Simulation summary

DD-r2SCAN predicts that a Be-for-Zr substitution (Be_Zr) in monoclinic ZrO2 (total spin moment of 0 μB in the 0 charge state and 1 μB in the -1 charge state, with a metastable structure in the 0 charge state) (remark: it has rearranged away from the named sites; the same atoms are lower as another defect; a lower electronic state was found; one charge is never the lowest (negative U); from an extrapolated curve; such barriers missed their lab check, and real ones can be far lower) has a classical electron trapping barrier from configuration-coordinate potential energy curves, defect charge 0 before capture of 0.00 eV and a non-radiative electron-capture barrier by Marcus theory, starting from charge state 0 of 0.08 eV. r2SCAN ΔSCF on r2SCAN+rVV10 geometries gives a surface Hf atom (bonded to 5 O, and to F of the adsorbate; 0.9 Å below the adsorbate-free surface's top heavy atom) beside intact adsorbed NF3 on bare monoclinic HfO2(001) (coverage 0.95 per nm²) (remark: its lab check passed, but had no case like this; the surface is metastable, as it has a lower form; its calibration, in a metal, may not carry over; at best metastable, as a reacted form is lower; less sure for a transition metal in a compound) a BE(Hf 4f7/2) relative to E_vac of the surface prior to adsorption (single-line experimental calibration) of 22.23 eV. DD-PBE0 on HSE06 geometries predicts that Al on Si's site next to Mg on Si's site in 4H-SiC in P63mc (4H polytype, charge -1, spin 1, on the hexagonal site of Si and the quasi-cubic site of Si, about Cs symmetry, nucleus: Si with 4 C at 1.82 to 1.90 Å, 1.82 Å from the atom with the most spin, mean of 2 alike) (remark: the isotropic part lacks core polarization) has an A_iso(²⁹Si) of 13.1 MHz and an anisotropic ²⁹Si hyperfine constant b (A∥ = a + 2b) of 0.25 MHz. TASK on r2SCAN geometries gives hexagonal SiC (4H, P6₃mc) with 1.3×10²¹ Zn atoms/cm³ occupying 2.78% of the C positions (periodic neutral impurity centers of 3m symmetry, hexagonal site with a first shell of 4 Si, pristine r2SCAN lattice vectors, non-SOC calculation) (remark: not checked against measurements; another form is close in energy, and other methods may prefer it) a VBM shift upon doping, with host-core alignment of -0.155 eV, a retained spectral weight at the valence band maximum (VBM) of 81 %, a Zn character at the top of the valence band of 0.7 %, a minority-minus-majority spin splitting of the valence band maximum (VBM) of 0.003 eV, a change in CBM energy due to doping, with the host atom cores as reference of 0.060 eV and a spectral weight retained by the conduction band edge of 92 %. PBEsol on HSE06 geometries gives a vacancy–S defect pair (Vac_Si–S_O) in quartz (SiO2) in #154 (charge -1, spin 1/2, about C1 symmetry, nucleus: O with 2 Si at 1.61 to 1.80 Å, part of the defect, 2.74 Å from the atom with the most spin) (remark: this charge is never the stable one) an isotropic ¹⁷O HFCC of 1.99 MHz, a ¹⁷O dipolar hyperfine coupling T (A∥ = a_iso + 2T) of -0.85 MHz, an e²qQ/h for ¹⁷O of -6.30 MHz and a site spin magnetisation (Voronoi-cell integration) of 0.003 electrons. r2SCAN+rVV10 gives a surface Ag atom (bonded to H and 9 Ag; 0.1 Å above the adsorbate-free surface's top heavy atom; one of 2 alike) beside the adsorbed product of the step N2H4 → NHNH2* + H* (N2H4 dissociates at a bond to H) on pristine Ag(111) (θ = 0.87 nm⁻²) (remark: the product may have lower forms) a silver–hydrogen bond length of 1.90 angstrom, a shortest Ag–Ag bond length of 2.83 angstrom and a longest Ag–Ag bond of 2.94 angstrom. r2SCAN molecular dynamics predicts that one impact of a neutral 50 eV Ar atom on bare Mo(110) surface (normal incidence, aim line 1.56 Å off one topmost Mo and 1.68 Å off a second topmost Mo, 0 K) (remark: one trajectory, not a mean) has a final kinetic energy Ek of the atoms left behind after a 645 fs simulation of 7.94 eV, a net potential energy gained by the end of the 645 fs simulation of 13.06 eV and an energy dissipated by the damping representing the surrounding solid by the end of the 645 fs run of 22.69 eV. PBEsol on HSE06 geometries gives a Pt-for-Hf substitution (Pt_Hf) in ZrHfO4 in #7 (polar orthorhombic phase, Hf and Zr in alternate (001) planes, charge +1, spin 1/2, about C1 symmetry, nucleus: Hf with 7 O at 2.01 to 2.43 Å, 2.43 Å from the atom with the most spin) a site spin magnetisation (Voronoi-cell integration) of -0.003 electrons. r2SCAN on r2SCAN+rVV10 geometries gives a C atom (in a molecule with no bond to the surface; bonded to H and 2 C; one of 5 alike) of intact adsorbed benzaldehyde on hydroxylated α-Al2O3(0001) surface with 15.3 bridging OH groups per nm² (θ = 0.73 nm⁻²) a Bader charge on C in the ground state of 0.02 e and an initial-state ΔBE(C 1s) range across like atoms (max − min) of 0.14 eV. HSE06 predicts that a •C≡Si_3 centre near the polar-face 4H-SiC/SiO2 interface (0.8 Å into the 4H-SiC from interface 2, the C face, (000-1), of 4H-SiC against SiO2, total charge +1, reaction: among the atoms of C-H + H in a bond of the channel, a step that breaks C-H and Si-H and forms C-H and C-Si) (remark: one path at one site in one model; a more direct path may be much lower; the products have a lower arrangement; this method missed its lab check) has a reverse reaction barrier of 0.82 eV. DD-r2SCAN gives Sb on Si's site next to Te on Si's site in diamond cubic Si in Fd-3m (net spin 0 μB at charge +3 and 1 μB at charge +2) (remark: the pair isn't bound at some charges; such values missed their lab check) an emission linewidth at 0 K for electron capture by the +3 charge state of 0.10 eV. HSE06 on r2SCAN geometries predicts that interstitial Li at the In core of the 60° perfect dislocation in InP in #216 (Burgers vector 1/2⟨110⟩, line along ⟨110⟩, glide plane (111), core structure: glide set, with a 5/7 ring and a single period, one defect per 16.7 Å of line) (remark: the same calculation in r2SCAN missed its lab check in Si; includes the potential of a charged line, which depends on the cell) has a defect–dislocation interaction energy, attraction counted as positive, Fermi energy 0.24 eV above the valence band edge of -0.01 eV and a defect–dislocation interaction energy, attraction counted as positive, Fermi energy 1.2 eV above the valence band edge of -0.01 eV.